Calculated properties

## gaseous ReO3Br⁺, doublet, cation of: bromotrioxorhenium
ωB97X-D3(BJ) results
maximum O-Re-O angle: 110 °